{"compound": "(11-20) Pd2NiAu surface", "space_group": "R-3m", "system": "thickness t = 8.3 Å", "method": "HSE06", "calculated band gap [eV]": 0.00}